Computed values

Y5Sn2Sb2 in Cmce, 121Sb Mössbauer spectrum; r2SCAN+rVV10; Sb Mössbauer isomer shift with respect to InSb: 1.54 mm/s; quadrupole coupling eQV_zz at the Sb site: 1.89 mm/s; zz component of the Sb electric-field-gradient tensor in its principal axis system: -4.32 ×10²¹ V/m²; Sb quadrupolar asymmetry parameter η$_Q$: 0.52